Simulation summary

formula & space group & case & functional & remark & result \\
\hline
amorphous indium gallium oxide with an atomic In:Ga ratio of 1:5 & - & O atom (bonded to 3 Ga; 3.00 Å from the defect) at an O vacancy (charge +2; the missing O was bonded to 3 Ga; nearest metals Ga at 1.7 Å, Ga at 2.1 Å, Ga at 2.2 Å, Ga at 2.5 Å and Ga at 3.3 Å) & DFT (r2SCAN) & not checked against measurements; a learned potential made the glass; without the cell's charged background, about 0.2 eV higher per unit of positive charge; with the core hole its sign may differ & O 1s XPS binding energy shift (initial-state approximation) referenced to the mean of all O sites in the defect-free film 0.56 eV; initial-state O 1s core-level binding energy shift relative to the same atom in the defect-free structure 0.37 eV \\
W-doped MgZnO$_2$ (Pmc2₁), 12.5% W_Mg, 2.6×10²¹ cm⁻³ & - & ordered alloy, periodic array of neutral dopants, at the undoped r2SCAN lattice, site symmetry m & DFT (r2SCAN) & not checked against measurements; the host is distorted throughout the cell & mean nearest-neighbour distance of tungsten 2.002 angstrom; minimum nearest-neighbor bond length d$_{min}$ of W 1.906 angstrom; longest first-neighbour distance around the tungsten atom 2.261 angstrom; off-site displacement of the tungsten atom 0.32 angstrom; magnetic moment per dopant atom 2 μB; mean radius R$_1$ of the replaced atom's first coordination shell in the dopant-free host 1.964 angstrom \\
am-In$_2$O$_3$ & - & O atom (bonded to 3 In; 3.66 Å from the defect) at an O vacancy (charge 0; the missing O was bonded to 3 In; nearest metals In at 1.9 Å, In at 2.0 Å, In at 2.3 Å, In at 2.5 Å and In at 3.4 Å) & LAK on r²SCAN geometries & such values missed their lab check; a learned potential made the glass; it may ionize in a larger cell; includes a lasting rearrangement of the glass & C_Q (e²qQ/h) of ¹⁷O 2.39 MHz \\
beta-Ga2O3 & C2/m & Al on Ga's site next to Zn on Ga's site, charge +1, spin 1, on the Ga site with 4 O at a mean 1.84 Å and the Ga site with 6 O at a mean 2.00 Å, about C1 symmetry, nucleus: Ga with 4 O at 1.82 to 1.92 Å, 1.92 Å from the atom with the most spin & hybrid DFT (HSE06) & - & C$_Q$(⁶⁹Ga) 31.1 MHz; asymmetry parameter η 0.61; integrated spin magnetization in the atom's Voronoi volume -0.006 electrons; s-projected spin magnetization within the atom's PAW sphere -0.004 electrons; p-projected spin magnetization within the atom's PAW sphere -0.008 electrons; atomic d spin population ρ$_d$ (PAW sphere) 0.003 electrons \\
OH-terminated m-ZrO$_2$($\bar{1}$11) (4.5 bridging OH nm⁻²) & - & surface O atom (bonded to 3 Zr, and to Hf of the adsorbate; 0.6 Å below the adsorbate-free surface's top heavy atom) beside intact adsorbed HfI4, coverage = 0.75/nm2 & r²SCAN on r²SCAN+rVV10 geometries & a bond of the surface opens & ground-state partial charge on O from Bader analysis -1.37 e; q$_{Bader}$(O) with the core hole (hole charge included) -0.85 e \\
monoclinic hafnium oxide & - & substitutional Al impurity at the Hf site next to a substitutional S impurity at the O site (Al$_\text{Hf}$–S$_\text{O}$), most stable geometry for each charge state & DFT (r2SCAN) & not checked against measurements & relaxation volume of the defect with charge -1, electron chemical potential at the VBM 12.0 Å3; relaxation volume of the defect with charge -1, electron chemical potential at the CBM 11.1 Å3; slope of defect formation energy vs. (001) biaxial tensile strain, charge state -1, Fermi level at VBM -55 meV/%; strain derivative of the defect formation energy under uniaxial tension along [100], charge state -1, Fermi level at the VBM -82 meV/% \\
4H-silicon carbide & P6$_3$mc & substitutional Hg impurity at the Si site (Hg$_\text{Si}$), 4H polytype, charge -1, spin 1/2, on the hexagonal site of Si, about C1 symmetry, nucleus: C with 3 Si at 1.84 to 1.85 Å and 1 Hg at 2.22 Å, with the most spin & PBEsol on HSE06 geometries & - & isotropic HFCC for ¹³C 23.0 MHz; dipolar ¹³C hyperfine coupling constant T (A∥ = a$_{iso}$ + 2T) 28.3 MHz; integrated spin magnetization in the atom's Voronoi volume 0.294 electrons \\
unsupported 12-cation-layer Hf$_{0.5}$Zr$_{0.5}$O$_2$ (100) slab cleaved from the tetragonal P42/nmc phase & - & indexed with a = 3.6 Å, b = 3.6 Å, c = 5.2 Å, alternating Hf/Zr layers, no adsorbates & r²SCAN+rVV10 & not checked against measurements; the k-mesh can miss a band edge & mean IE of the two faces 5.89 eV; E$_{vac}$ − E$_{CBM}$ averaged over both faces 1.90 eV; calculated energy gap (counting any surface states) 4.0 eV \\